DFT results

1. wurtzite AlN, Zr_Al-O_N pair, charge +1, spin 1/2, about Cs symmetry, nucleus: Al with 4 N at 1.86 to 1.93 Å, 2.95 Å from the atom with the most spin, mean of 2 alike: DD-PBE0 on HSE06 geometries quadrupole coupling constant C_Q(²⁷Al) -5.29 MHz, net spin within the atom's Voronoi cell 0.013 electrons
2. theta-Al₂O₃, Mg_Al-Hf_Al pair, charge -1, spin 1/2, on the Al site with 6 O at a mean 1.93 Å and the Al site with 6 O at a mean 1.93 Å, about C1 symmetry, nucleus: Al with 4 O at 1.75 to 1.80 Å, 3.01 Å from the atom with the most spin: r²SCAN on HSE06 geometries quadrupole coupling constant C_Q(²⁷Al) -5.35 MHz, net spin within the atom's Voronoi cell 0.093 electrons